Computed values

- Ca2ZnN2 (I4/mmm), +1.6% biaxial strain in the (001) plane: PBEsol electron effective mass 1.29 electron masses
- WC-type MoN: WC density of states within about 0.2 eV of the Fermi level 0.534 states/eV per atom, mean Fermi velocity 6.378 10⁵ m/s